DFT results

monoclinic Sc2Ge2Sb2Te3Se5 in Pm was studied in rev-vdW-DF2, where its mean distance from Te to its 3 nearest neighbours equals 2.888 Å and its mean distance from Se to its 3 nearest neighbours equals 2.732 Å.
Within rev-vdW-DF2, monoclinic Mo4S3Te2Se3 in Pm is found to have a mean distance from Te to its 3 nearest neighbours of 2.718 Å and a mean distance from Se to its 3 nearest neighbours of 2.543 Å.
triclinic LiZnPTe3Se in P1 was studied in GGA-PBEsol (remark: doubtful: the cells may differ in a second way, such as a distortion that only some of them made, so their differences needn't come from the stated change), where its mean distance from Te to its 3 nearest neighbours equals 2.653 Å.
monoclinic SnGeSb4Te8 in Cm was studied in rev-vdW-DF2, where its mean distance from Te to its 3 nearest neighbours equals 3.035 Å.
Within PBE+D3(BJ), monoclinic Sn4S5Te3 in Pm is found to have a mean distance from Te to its 3 nearest neighbours of 2.926 Å.
SbGaSe2Te in Pm was studied in PBE+D3(BJ), where its mean distance from Te to its 3 nearest neighbours equals 2.824 Å.
monoclinic PbCdTe2O6 in Pm was studied in GGA-PBEsol, where its mean distance from Te to its 3 nearest neighbours equals 1.951 Å.
Within PBE+D3(BJ), monoclinic Bi2Sb2Se3Te3 in Cm is found to have a mean distance from Te to its 3 nearest neighbours of 3.100 Å.
monoclinic WMo3Te6S2 in Pm was studied in rev-vdW-DF2, where its mean distance from Te to its 3 nearest neighbours equals 2.730 Å and its mean distance from S to its 3 nearest neighbours equals 2.431 Å.
Within r²SCAN, monoclinic PbMg5Te2Se4 in Cm is found to have a mean distance from Te to its 3 nearest neighbours of 2.774 Å.
Within rVV10, PtMo3Te5Se3 in Pm is found to have a mean distance from Te to its 3 nearest neighbours of 2.791 Å and a mean distance from Se to its 3 nearest neighbours of 2.596 Å.
Within PBE+D3(BJ), Bi4Sb4Se6Te5S in Pm is found to have a mean distance from Te to its 3 nearest neighbours of 2.991 Å and a mean distance from S to its 3 nearest neighbours of 2.761 Å.
Within rVV10, monoclinic Ge4STe3 in Pm is found to have a mean distance from Te to its 3 nearest neighbours of 2.865 Å.
monoclinic Bi2Sb2STeSe4 in Pm was studied in PBE+D3(BJ), where its mean distance from Te to its 3 nearest neighbours equals 2.985 Å and its mean distance from Se to its 3 nearest neighbours equals 2.928 Å.
monoclinic SnGeSeTe in Pm was studied in rVV10, where its mean distance from Te to its 3 nearest neighbours equals 2.921 Å.